Simulation summary

crystal, case, functional, remark, result
a-MgSiO₃, "reaction Si-O + H2 → Si-H + H-O of one molecule with one Si-O bond, attack at Si with 4 O nearest neighbors, breaking a typical 1.63 Å bond to O, which has 1 Si and 2 Mg neighbors and bond angles of 117° and 125° with that bond", transition-state theory on r²SCAN+rVV10, "not checked against measurements; a learned potential made the glass; other bonds change too; may be several orders of magnitude too high; the search is unsure in glasses with a metal; the highest of 3 saddles; rough, as the saddle's unstable mode wasn't resolved; a higher saddle may lie on the way; no tunnelling or back reaction", "log10 of the rate per bond in s⁻¹ (in equilibrium with the gas at 1 bar, 25 °C) -37.1"
a-Y₂Si₂O₇, "reaction Y-O + NH3 → Y-NH2 + H-O of one molecule with one Y-O bond, one typical site with d(Y–O) = 2.3 Å, CN(attacked Y) = 7 O, CN(leaving O) = 4 Y, ∠Y–O–Y = 98°, 105° and 125° to this bond", PBE0-D3(BJ) on r²SCAN+rVV10 geometries, "barely checked against measurements; a learned potential made the glass; other bonds change too; probably about 0.2 eV too low, to judge by coupled cluster on molecules; the search is unsure in glasses with a metal; the attacked bond doesn't fully break", transition-state energy (relative to the free gas and the empty glass) 2.40 eV; activation barrier (from the molecule's lowest state beside the bond) 2.71 eV
aluminum diffusion along the CSL heterointerface of Mo(110) and Ti-terminated TiN(111), "coincidence-site match of 14:13 surface cells, θ = 0.8°, TiN strain 0.2%, -2.7%", DFT (r2SCAN), this method missed its lab check; an idealized interface, energy of the substitutional Al above the most stable state of Al there 0.00 eV; energy of the pair of substitutional Al and a vacancy on Mo sites above the most stable state of Al there 2.66 eV; energy of the Al interstitial or interstitialcy above the most stable state of Al there 4.21 eV
otherwise clean GaSb(110) surface, "reaction Al(CH3)2* → AlCH3* + CH3(g) (desorption of a radical) at a surface Sb atom, periodic surface cell, 1.58 nm²", r²SCAN+rVV10, not checked against measurements; includes a rearrangement of the surface, desorption energy 2.67 eV
zincblende gallium(III) arsenide, "W at an interstitial site (Wᵢ), charge +1, spin 1/2, about C3v symmetry, nucleus: As with 4 Ga at 2.48 to 2.59 Å and 1 W at 2.78 Å, 2.78 Å from the atom with the most spin, mean of 3 alike", hybrid DFT (HSE06), -, quadrupole coupling eQVzz/h of ⁷⁵As 30.1 MHz; field-gradient asymmetry η 0.40; net spin on the atom (in its Voronoi cell) 0.050 electrons; net p spin on the atom (in its PAW sphere) 0.024 electrons
polar o-ZrO₂ with 6.25% of the cations replaced by Eu and 1.56% of the O sites left vacant as compensation, "cell and ions relaxed to zero stress, single Zr₃₀Eu₂O₆₃ SQS cell, single-domain state, 1 along the long axis, 3 along P measured from the fluorite phase", DFT (r2SCAN), not checked against measurements, elastic constant C11 335 GPa; elastic constant C22 376 GPa; elastic constant C33 382 GPa; elastic constant C23 132 GPa; elastic constant C13 109 GPa; elastic constant C12 136 GPa
amorphous SiO₂ carrying 2.1 O-bound trimethylsilyl groups and 2.1 OH on each square nanometer, "etch step (*O)3Si(OH) + HF(g) + HF(g) → (*O)3SiF + HF(g) + H2O(g) (HF replacing OH, with a second HF as the proton's relay), initial coordination shell of the reacting Si: 4 O at 1.60, 1.61, 1.62 and 1.65 Å, scissile bond 1.62 Å, supercell area 1.45 nm²", r²SCAN+rVV10, this method missed its lab check on barriers; one patch of a glass that a learned potential made; one site of one small amorphous model, "activation barrier (from the adsorbed state) 0.95 eV; transition-state energy (relative to the separated reactants) -0.23 eV; reverse barrier (from the adsorbed products) 1.03 eV; overall barrier (largest rise from any state to a later one, desorption included) 1.11 eV"
SiH₂I–I bond-breaking step SiH₂I₂* → SiH₂I* + I* on Si-terminated TaSi₂(101̄2) with 3.9 N(CH₃)₂ nm⁻² preadsorbed, cell cross-section 1.53 nm^2, harmonic transition-state theory on RPBE//rev-vdW-DF2, "an adsorbed state may be short-lived; it may split as it lands; the layer rearranges into a higher form than its reference, and a lower one may exist; only an estimate, as no saddle converged; the reactant is unbound in this method, so this means little", log10 of the forward rate constant in s⁻¹ (200 °C) -12.5; log10 of the forward rate constant in s⁻¹ (300 °C) -8.2; log10 of the forward rate constant in s⁻¹ (400 °C) -5.2
GaF₃(011̄2) slab with one more GaF₃ unit, "added Ga atom (originally bonded to 6 F) carrying 3 I (the surface has 3 F fewer), 2.01 nm^2 surface supercell", r²SCAN+rVV10, a state may be metastable, Bader charge of the Ga atom 1.26 e; total Bader charge of the ligands -0.79 e; outward displacement of the Ga atom 1.01 Å; length of the Ga atom's shortest bond to the surface 1.92 Å; number of the Ga atom's remaining bonds to the surface 1
"hydroxylated monoclinic HfO2(-111), with 2.3 terminal OH and 2.3 bridging OH per nm²", "band of the antisymmetric C-H stretch of CH2 bonded to Al and C (mixed with the antisymmetric C-H stretch of CH3 bonded to C; one mode per cell) at the reacting site after the step O-H* + AlEt3 → O-AlEt2* + C2H6, 1.3 nm² cell", DFT (PBEsol), such values missed their lab check in r2SCAN+rVV10; the product may have lower forms, harmonic wavenumber 2956 cm-1
substitutional fluorine impurity (F_O) in an amorphous oxide of In and Zn in the atomic ratio 1:3, "O site originally coordinated by three In (2.08, 2.11, 2.35 Å) and one Zn (2.15 Å)", HSE06 (relaxed in HSE06), a learned potential made the glass; not checked against measurements; one site in one model, "Fermi level, counted upwards from the conduction band minimum, at which the ion takes two electrons and parts into a neutral O vacancy and a distant ion (charge +1) 0.56 eV"
gaseous Mo(cod)(CO)3, "name: tricarbonyl(1,5-cyclooctadiene)molybdenum", binary-encounter-Bethe (BEB) theory on G0W0 levels//ωB97X-D3(BJ), not checked against measurements, "electron-impact ionization rate coefficient (Maxwellian electrons, kT = 2 eV) 2.1e-15 m³/s; electron-impact ionization rate coefficient (Maxwellian electrons, kT = 3 eV) 1.2e-14 m³/s; electron-impact ionization rate coefficient (Maxwellian electrons, kT = 5 eV) 6e-14 m³/s; electron-impact ionization rate coefficient (Maxwellian electrons, kT = 10 eV) 2.7e-13 m³/s"
"acetylacetone (enol) adsorbed on chlorinated α-Al2O3(0001), with 5.1 terminal Cl and 5.1 bridging OH per nm²", "molecular adsorption, coverage 0.73 nm⁻²", HSE06-D3//r²SCAN+rVV10, not checked against measurements, adsorption energy (negative if bound) -1.09 eV
amorphous Ga2O3, "O atom (neighbours Ga at 1.83 Å (which has 4 O), Ga at 1.89 Å (4 O), Ga at 1.94 Å (5 O)), defect-free, quenched sample 6, 1 eV broadening, energy scale calibrated to ZnO's measured peak", LAK with a full core hole on r²SCAN geometries, such values missed their lab check; a learned potential made the glass, onset of the O K-edge absorption (where the cross-section reaches 0.25 Mb) 533.03 eV; centroid of the O K-edge absorption (over 528 to 548 eV) 538.77 eV; peak energy of the O K-edge absorption (1st of 2 peaks) 535.2 eV; peak energy of the O K-edge absorption (2nd of 2 peaks) 539.4 eV
a free-standing (110) film of 10 cation layers cut from rock salt (Fm-3m) AlN, "2×2 cell, with 5 H2O taken up on each face per 46 Å² cell", r²SCAN on r²SCAN+rVV10 geometries, not checked against measurements, energy relative to the bulk wurtzite (P63mc) phase and free H2O at 0 K -66.5 meV per cation; energy of the crystal that it was cut from relative to the bulk wurtzite (P63mc) phase 331.0 meV per cation
pristine ruthenium (0001) substrate, "C atom (in C7H9; bonded to 3 H and C) of the adsorbed product of the step Ru(EtCp)2 → Ru(EtCp)* + EtCp*, coverage = 0.99/nm2", PBEsol ΔSCF on r²SCAN+rVV10 geometries, "its lab check passed, but had no case like this; the product may have lower forms", "core-level C 1s binding energy (from the Fermi level, calibrated to one measured line) 284.87 eV"